Simulation summary

[r2SCAN+rVV10] C5H13N3O5 (P21): bulk modulus K = 21 GPa